Calculated properties

Calculations on InP/ZnS0.25Te0.75 on InP(110) with HSE06 with spin–orbit coupling yield a ΔEv (first layer relative to the second layer) of -0.222 eV, a calculated energy gap of the first layer of 1.384 eV and a calculated energy gap of the second layer of 1.804 eV.

Calculations on β-In0.25Ga1.75O3/β-Al0.75In0.5Ga0.75O3 on β-Ga2O3(−201) with a dielectric-dependent hybrid with spin–orbit coupling (remark: this method failed a lab check: barrier for holes) yield a ΔEv (first layer relative to the second layer) of -0.149 eV.

With a dielectric-dependent hybrid with spin–orbit coupling, we obtain for the BaZrO3/Pb0.5Sr0.5HfO3 heterojunction grown on Pb0.5Sr0.5HfO3(001) a ΔEv (first layer relative to the second layer) of -1.140 eV, a calculated energy gap of the first layer of 5.292 eV and a calculated energy gap of the second layer of 4.271 eV.

Calculations on the Ge0.875Si0.125/Ga0.5625Al0.4375As heterojunction grown on GaAs(110) with HSE06 with spin–orbit coupling yield a ΔEv (first layer relative to the second layer) of 0.798 eV, a calculated energy gap of the first layer of 0.764 eV and a calculated energy gap of the second layer of 1.921 eV.

With HSE06 with spin–orbit coupling, we obtain for the Al0.5625In0.4375P/AlAs heterojunction grown on Al0.5625In0.4375P(001) a ΔEv (first layer relative to the second layer) of -0.265 eV and a calculated energy gap of the second layer of 1.967 eV.

Calculations on the β-Al0.5In0.25Ga1.25O3/β-Ga1.25Al0.75O3 heterojunction grown on β-Al0.25Ga1.75O3(010) with a dielectric-dependent hybrid with spin–orbit coupling (remark: this method failed a lab check: barrier for holes) yield a ΔEv (first layer relative to the second layer) of 0.095 eV.

Calculations on the In0.25Al0.3125Ga0.4375N/Ga0.875Al0.125N heterojunction grown on GaN(0001) with HSE06 with spin–orbit coupling (remark: this method failed a lab check: barrier for holes) yield a ΔEv (first layer relative to the second layer) of 0.100 eV.

Calculations on Cd0.125Mg0.875S0.9375Se0.0625/Al0.1875Ga0.8125As0.75P0.25 on GaAs(110) with HSE06 with spin–orbit coupling yield a ΔEv (first layer relative to the second layer) of -2.140 eV, a calculated energy gap of the first layer of 3.962 eV and a calculated energy gap of the second layer of 1.692 eV.

Calculations on the Ga0.9375Al0.0625N/Ga0.75Al0.25N heterojunction grown on GaN(0001) with HSE06 with spin–orbit coupling (remark: this method failed a lab check: barrier for holes) yield a ΔEv (first layer relative to the second layer) of 0.123 eV.

Calculations on the In0.25Al0.3125Ga0.4375N/In0.0625Al0.625Ga0.3125N heterojunction grown on ZnO(0001) with HSE06 with spin–orbit coupling (remark: this method failed a lab check: barrier for holes) yield a ΔEv (first layer relative to the second layer) of 0.273 eV.

With a dielectric-dependent hybrid with spin–orbit coupling, we obtain for the PbTi0.5Sn0.5O3/BaSn0.25Hf0.75O3 heterojunction grown on Sr0.5Pb0.5ZrO3(001) a ΔEv (first layer relative to the second layer) of 1.069 eV, a calculated energy gap of the first layer of 2.917 eV and a calculated energy gap of the second layer of 6.054 eV.

With HSE06 with spin–orbit coupling, we obtain for the Mg0.4375Cd0.5625S/In0.125Ga0.875As0.75Sb0.25 heterojunction grown on InP(110) a ΔEv (first layer relative to the second layer) of -2.113 eV, a calculated energy gap of the first layer of 2.799 eV and a calculated energy gap of the second layer of 0.490 eV.

Calculations on β-Al0.75Ga1.25O3/β-Al1.5In0.5O3 on β-Ga2O3(010) with a dielectric-dependent hybrid with spin–orbit coupling (remark: this method failed a lab check: barrier for holes) yield a ΔEv (first layer relative to the second layer) of 0.255 eV.

With a dielectric-dependent hybrid with spin–orbit coupling, we obtain for LaGaO3/SrTiO3 on SrTiO3(001) a ΔEv (first layer relative to the second layer) of -0.323 eV, a calculated energy gap of the first layer of 5.777 eV and a calculated energy gap of the second layer of 3.447 eV.

Calculations on the ZnTe0.125Se0.875/Ga0.5625Al0.4375As heterojunction grown on Al0.875Ga0.125As(110) with HSE06 with spin–orbit coupling yield a ΔEv (first layer relative to the second layer) of -0.492 eV, a calculated energy gap of the first layer of 2.078 eV and a calculated energy gap of the second layer of 1.891 eV.

Calculations on Al0.625Ga0.375As/Cd0.0625Mg0.9375S on GaAs(110) with HSE06 with spin–orbit coupling yield a ΔEv (first layer relative to the second layer) of 2.324 eV, a calculated energy gap of the first layer of 1.952 eV and a calculated energy gap of the second layer of 4.265 eV.